Calculated properties

Compound	Space group	System	Theory	Remark	Result
monoclinic HfO2(010) between TiN(001) electrodes	-	Ti atom (bonded to 5 N at 1.99 to 2.14 Å and 1 F at 2.16 Å; bonded to the added F; in the electrode's outer plane) at interstitial F (2.0 Å into the monoclinic HfO2(010) from the electrode's outer plane) in a stack	r2SCAN ΔSCF	atoms' shifts narrowly missed their lab check; one small model of the interface; the stack has a lower, rebuilt form; includes a wider rearrangement of the stack; atoms move off their sites	core-level Ti 2p binding-energy shift (relative to the same atom without the defect) -0.07 eV
perovskite cell of 4 SrTiO₃ units with 1 of its strontium atoms replaced by barium	-	Pm phase under (110) epitaxial strain of 0%	DD-PBE0 on r2SCAN+rVV10 geometries	not checked against measurements; for one orientation of the dopants	theoretical band gap 3.46 eV
gas-phase reaction Ru(CO)4 → Ru(CO)3 + CO	-	-	r2SCAN-D4//PBE0-D3(BJ)	this method missed its lab check	bond dissociation enthalpy at 298 K 179.0 kJ/mol
a free-standing (011) film of 8 cation layers cut from polar orthorhombic (Pca21) ZrO2	-	polar axis c, with 1 × (O²⁻ added on the positive face and O²⁻ taken off on the negative face) per 38 Å² cell	HSE06 on r2SCAN+rVV10 geometries	this method missed its lab check; it may have no barrier to the lower form; only metastable; the k-mesh can miss a band edge	ionisation energy (from the bulk band edge, polarization's positive face) 7.94 eV; ionisation energy (from the bulk band edge, polarization's negative face) 6.36 eV
Rh-for-Mo substitution in amorphous MoN	-	averaged over the different sites	DFT-r2SCAN	not checked against measurements; a learned potential made the glass; only 2 sites gave a value; sites were chosen for an easy hop of the host's atom	binding energy to a neighbouring Mo vacancy (positive if they attract) 0.15 eV; activation energy of the vacancy hop relative to Mo's own (barrier difference less binding) -0.77 eV
phosphosilicate glass (PSG) with P:Si = 1:8 (Si₃₂P₄O₇₄ model)	-	reaction P=O + NH3 → P(NH2)-OH of one molecule with one P=O bond, at one 1.45 Å bond picked as typical, with the attacked P bonded to 4 O, and the double bond's O to 1 P, in the product	r2SCAN+rVV10	the glass is a bond-switching model; other bonds change too	Bader charge of the attacked P 3.72 e; Bader charge of the double bond's O -1.38 e; Bader charge of the molecule's N -1.55 e; Bader charge of the transferred H 0.65 e
anatase TiO2 with 2 Bi for Ti and 1 O vacancy in 12 formula units	-	lowest arrangement found, stress-free, space group P1, the ideal anatase cell's axes a ≤ b	r2SCAN+rVV10	not checked against measurements; the anatase cell is partly reconstructed	lattice constant a 3.540 Å; lattice constant b 3.656 Å; lattice constant c 11.280 Å; volume per formula unit 36.36 Å³; largest deviation of a cell angle from 90° 4.9 degrees
P21/c monoclinic phase of ZrO₂ with Al dopants on 3.12% of cation sites and Ta co-dopants on 3.12%	-	relaxed lattice parameters and positions (zero stress), one Zr₃₀AlTaO₆₄ SQS, no configurational averaging	DFT-r2SCAN	not checked against measurements	energy relative to the polar Pca21 phase -52.1 meV per formula unit
alpha-cristobalite SiO₂ (101) surface carrying 4.9 × 10¹⁴ single silanols/cm²	-	band of the symmetric C-H stretch of CH3 bonded to Si (2 modes per cell) at the reacting site after the step O-H* + SiMe2(NMe2)2 → O-SiMe2(NMe2)* + HNMe2, A_cell = 1.6 nm²	DFT-PBEsol	not checked against measurements; the product may have lower forms; rough, from few k-points	infrared intensity (per cell, summed over both in-plane directions) 3.5 km/mol
wurtzite GaN	P63mc	N on Ga's site, charge +3, spin 1/2, about Cs symmetry, nucleus: Ga with 4 N at 1.93 to 1.97 Å, 4.96 Å from the atom with the most spin	r2SCAN on HSE06 geometries	rough, as it's sensitive to the k-mesh; the isotropic part lacks core polarization; in a test radical the isotropic part was over 25% off the all-electron value	isotropic ⁶⁹Ga hyperfine coupling a -5.21 MHz; axial ⁶⁹Ga hyperfine coupling b (A∥ = a + 2b) 0.46 MHz
Al(CH₃)₃Cl/Cu(111) adsorption system	-	-	optB88-vdW//rev-vdW-DF2	the same calculation in rev-vdW-DF2 missed its lab check	formation energy (against Al(s), CH4(g), HCl(g) and H2(g)) -0.06 eV
one Pt atom on free-standing monolayer h-BN with a Stone-Wales defect	-	where it lands from above, in a periodic sheet of 72 atoms	r2SCAN+rVV10	the atom heals the defect	highest filled level relative to the vacuum (on the atom's side) -5.37 eV; lowest empty level relative to the vacuum (on the atom's side) -3.27 eV
Si-terminated IrSi(011) slab (axes b < a < c) carrying adsorbed PH	-	-	RPBE//rev-vdW-DF2	the same calculation in rev-vdW-DF2 missed its lab check	formation energy (against PH3(g) and H2(g)) -0.81 eV
amorphous phase of Si₂N₂O	-	reaction Si-O + H2O → Si-OH + H-O of one molecule with one Si-O bond, at the bond with the lowest TS energy found	r2SCAN on r2SCAN+rVV10 geometries	barely checked against measurements; a learned potential made the glass; probably about 0.2 eV too low, to judge by coupled cluster on molecules; the attacked bond doesn't fully break	activation barrier (from the molecule's lowest state beside the bond) 0.55 eV
first transition state in the aqueous cleavage of the Ge-O bond of Ge(OGeH3)(OH)2-OGeH3 (a cluster model of GeO2) by H2O2 (keeping its O-O bond)	-	3 further explicit waters, etchant at 1 mol/L, associative path; at this point: Ge-O forms and 3 H transfers	ωB97M-V/SMD//B3LYP-D4	-	Ge-O Wiberg bond order (bond to the leaving group) 0.70; intrinsic atomic orbital charge on the central Ge 1.69 e; intrinsic atomic orbital charge on the leaving O -0.91 e; Ge-O Wiberg bond order (forming bond) 0.47
corundum (aluminum oxide)	-	carbon atom occupying an oxygen lattice site (CO), charge +1, spin 1/2, about C1 symmetry, nucleus: Al with 5 O at 1.81 to 2.06 Å, 2.41 Å from the atom with the most spin	DD-PBE0 on HSE06 geometries	this charge is never the stable one; the isotropic part lacks core polarization	isotropic ²⁷Al hyperfine coupling a 9.10 MHz; axial ²⁷Al hyperfine coupling b (A∥ = a + 2b) 5.19 MHz
InGaZnO₄ (amorphous)	-	O atom (bonded to 1 In, 2 Ga and 1 Zn at 1.86 to 2.33 Å), defect-free, melt-quenched sample 4	LAK on r2SCAN geometries	such values missed their lab check; a learned potential made the glass	quadrupole coupling C_Q of ¹⁷O 3.01 MHz
Al(C₂H₅)₂Br/Al₃Ta(110) (Al-terminated)	-	-	r2SCAN+rVV10//rev-vdW-DF2	the same calculation in rev-vdW-DF2 missed its lab check on binding energies; some starts fell apart, so it may be short-lived	harmonic free energy of adsorption at 10 Pa (200 °C) -0.49 eV; harmonic free energy of adsorption at 10 Pa (300 °C) -0.20 eV; harmonic free energy of adsorption at 10 Pa (400 °C) 0.08 eV
Co(PF₃)₃(ads) → Co(PF₃)₂(ads) + PF₃(ads) on mixed-terminated (Al/Co) CoAl(110)	-	-	optB88-vdW//rev-vdW-DF2	this method puts whole depositions too far uphill	reaction energy (each species adsorbed separately) -0.59 eV
aqueous equilibrium [Ag(S2O3)(H2O)]⁻ + S2O3²⁻ ⇌ [Ag(S2O3)2]³⁻ + H2O	-	ligand, in any protonation state: thiosulfate	r2SCAN-D4/SMD//B3LYP-D4 with 12 explicit outer waters	the same calculation in ωB97M-V/SMD missed its lab check; the method's mean absolute error on like measurements is 1.9 log units	log10 of the binding constant at 25 °C 9.3
W (110), bare	-	reaction Hf(NEtMe)4 → C12H31HfN4* + H* (by C-H scission; Hf(NEtMe)4 = tetrakis(ethylmethylamido)hafnium) at a full inhibitor layer of bis(dimethylamino)dimethylsilane (bound by SiMe2(NMe2)2 → SiC4H12N* + C2H6N*; 1.3 per nm²), less one molecule per cell,, 1.48 nm² slab cell, gas phase at 10 Pa	transition-state theory on r2SCAN+rVV10	not checked against measurements; with estimated vibrations	Arrhenius activation energy of the reaction from the adsorbed state (250 °C) 0.41 eV; log10 of the prefactor of the reaction from the adsorbed state in s⁻¹ (250 °C) 13.1; log10 of the rate constant of the reaction from the adsorbed state in s⁻¹ (250 °C) 9.1; log10 of the reverse rate constant in s⁻¹ (250 °C) 0.8; log10 of the reaction probability per collision (250 °C) 0.0
zinc-blende GaSb	F-43m	interstitial W	r2SCAN+rVV10	the spin is unsure; a lower state may be missing	unpaired electrons (charge +1) 1; unpaired electrons (charge 0) 0.0; local moment on the W atom (charge +1, in its PAW sphere) 0.68 μB
bare (111)-oriented rhodium surface	-	Cl atom (bonded to 3 Rh of the surface; one of 3 alike) of reacted PCl3 (split into P (on Rh) and 3 × Cl (on Rh)), adsorbed at an areal density of 1.01/nm²	PBEsol ΔSCF on r2SCAN+rVV10 geometries	not checked against measurements; other products may be lower	core-level Cl 2p3/2 binding-energy shift (relative to Cl bonded to P in gaseous PCl3, after adding the adsorbate-free surface's work function) -2.44 eV
gas-phase dissociative ionization e⁻ + MoEtCl4 → MoEtCl3 + Cl⁺ + 2 e⁻	-	-	PBE0-D3(BJ)//ωB97X-D3(BJ)	not checked against measurements	thermochemical threshold energy at 0 K 15.13 eV
wurtzite AlN alloyed with Hf at 4.17% of the metal sites and C at 4.17% of the non-metal sites	-	zero external stress, single Al₄₆Hf₂C₂N₄₆ SQS cell, lowest-lying free (unconstrained) switching path found, 48-f.u. cell	HSE06 on r2SCAN+rVV10 geometries	-	theoretical band gap (at the transition state) 4.62 eV
gas-phase reaction SiI2(CH3)2 → SiI2CH2 + CH4	-	-	ωB97M-V//PBE0-D3(BJ)	this method missed its lab check on main-group barriers	activation enthalpy at 298 K (one step) 387.7 kJ/mol
bare CoSi2(111), ending in a Si-Co-Si trilayer	-	C atom (bonded to 2 H and 2 C; one of 2 alike) of intact adsorbed BuSH, coverage 0.91 per nm²	r2SCAN ΔSCF on r2SCAN+rVV10 geometries	not checked against measurements; the hole is probably overscreened in this small cell	core-level C 1s binding-energy shift (relative to C bonded to 2 H and 2 C in gaseous BuSH, 1.52 and 1.53 Å from its heavy neighbours, after adding the adsorbate-free surface's work function) -0.68 eV; final-state (screening) part of the C 1s shift (relative to C bonded to 2 H and 2 C in gaseous BuSH, 1.52 and 1.53 Å from its heavy neighbours, after adding the adsorbate-free surface's work function) -1.55 eV
polar Pca2₁ HfO₂ containing Mg on 3.12% of cation sites together with compensating O-site vacancies on 1.56% of O sites	-	ε = +1% (biaxial), (111) film, Hf₃₁MgO₆₃ SQS supercell, uniform P reversal along the tetragonal-mediated path	r2SCAN+rVV10	not checked against measurements; the tetragonal structure is distorted	switching barrier 63.4 meV per formula unit; energy of the reversed state relative to the start, with the dopants left in place 8.3 meV per formula unit; spontaneous polarization (half the charge switched along c) 47.9 μC/cm²; spontaneous polarization (normal to the film) 27.6 μC/cm²
amorphous oxide with a metal composition of In:Ga:Zn = 1:3:6	-	Zn atom (neighbours O at 1.90, 1.93, 1.99 and 2.17 Å; nearest metal Zn at 3.04 Å; 4.34 Å from the defect) at an O vacancy (charge +1; the missing O was bonded to 2 Ga and 1 Zn; nearest metals Ga at 1.8 Å, Zn at 2.2 Å, Ga at 2.3 Å, Zn at 3.1 Å and Ga at 3.1 Å)	DFT-r2SCAN	a learned potential made the glass; it may ionize in a larger cell; this form is never the stable one in HSE06	net s spin on the atom (in its PAW sphere) 0.003 electrons; net p spin on the atom (in its PAW sphere) 0.002 electrons; net d spin on the atom (in its PAW sphere) 0.002 electrons
Hf₀.₇₅Zr₀.₂₅O₂ with the monoclinic P21/c structure, Sr acceptors on 3.12% of the cation sublattice, O-site vacancies (1.56%) providing charge compensation	-	relaxed lattice parameters and positions (zero stress), one Hf₂₃Zr₈SrO₆₃ SQS, no configurational averaging	r2SCAN+rVV10	-	density 8.870 g/cm³; effective polar phonon frequency 340 cm-1
Mo (molybdenum)	Im-3m	unsupported 2.37-nm-thick nanosheet with (100) faces, made, thickness 15 ML, temperature 300 K, current direction [001]	RPBE on rescaled r2SCAN geometries	not checked against measurements	ballistic conductance per width 24.6 G₀/nm; ballistic conductance per cross-sectional area 0.801 ×10¹⁵ S/m²; ratio to the bulk's ballistic conductance per area 0.642; ratio to the bulk's conductivity (at the same constant relaxation time) 0.417
Si–O bond cleavage in Si(OH)₂F-OSiH₃ (a cluster model of SiO₂) by HF in aqueous solution	-	no further explicit waters, etchant at 1 mol/L, associative path	ωB97M-V/SMD//B3LYP-D4	this method missed its lab check; the vibrations don't confirm a saddle	electronic energy of the third transition state relative to the separated reactants (Si-O breaks) -22.5 kJ/mol